Computed values

KAs4O6Br (space group P6/mmm), neutral He interstitial, 36-atom cell / HSE06 hybrid DFT / calculated largest energy gap near the Fermi level 4.254 eV / calculated HOMO-LUMO gap 4.254 eV
Sr2Cu2HfSe5 (space group C2/m), Co substituting for Cu, 16.7% Co / r2SCAN+rVV10 / calculated largest energy gap near the Fermi level 0.246 eV / calculated HOMO-LUMO gap 0.246 eV
tetragonal Na₄UO₅ (space group I4/m, no. 87), (001) surface plane, thickness t = 4.6 Å / r2SCAN+rVV10 / electron affinity χ 2.09 eV
W2SeTe3 (space group P2/m) / TASK / calculated bandgap 1.11 eV
rhombohedral Al₄PAsSb₂ (space group R3m, no. 160), neutral Al-site vacancy (V_Al) (next to 1 P and 3 Sb), 32-atom host supercell, chemical potentials taken from the elemental phases / DFT (PBEsol) (remark: doubtful) / formation energy E_f 2.10 eV
orthorhombic barium hafnium sulfide (BaHfS₃) (space group Cmmm, no. 65), substitutional Nb impurity at the Hf site (Nb_Hf), sublattice concentration 1/6 / DFT (PBEsol) (remark: doubtful) / total spin moment per cell 0.341 μ_B / highest spin moment of any atom 0.126 μ_B
orthorhombic HfCoSi (space group Pnma, no. 62), substitutional Cd impurity at the Hf site (Cd_Hf), sublattice concentration 1/8 / r2SCAN+SOC (remark: doubtful: it includes the strain energy of another functional's geometry) / ΔE_sub 2.89 eV
PtTeSe₄, neutral Se-site vacancy (V_Se) (next to 2 Pt and 1 Te) in a sheet, 36-atom host supercell, chemical potentials taken from the elemental phases / r2SCAN+rVV10 (remark: doubtful: it includes the strain energy of another functional's geometry) / formation energy E_f 1.35 eV
tetragonal copper(II) oxide (CuO) (space group I4/m, no. 87), (100) surface plane, thickness t = 10.3 Å / DFT (PBEsol) / work function 4.81 eV; vs experiment: CuO (tenorite, C2/c): work function = 5.3 eV
Sn7ZnO8 (space group Amm2), neutral Sn vacancy (site 5 of 5), 32-atom cell / r2SCAN+D3(BJ) / average outward relaxation of the first-neighbor shell around the defect 0.163 Å / maximum atomic displacement in the host lattice 0.237 Å
GaAlS2Se (space group Cm), (010) surface, 9.3 Å film / HISS (remark: doubtful: the cells may differ in a second way, such as a distortion that only some of them made, so their differences needn't come from the stated change) / calculated bandgap 3.70 eV
La2CoRhO6 (space group R-3), (11-20) surface, 11.2 Å film / r2SCAN meta-GGA / highest spin moment of any atom 2.819 μ_B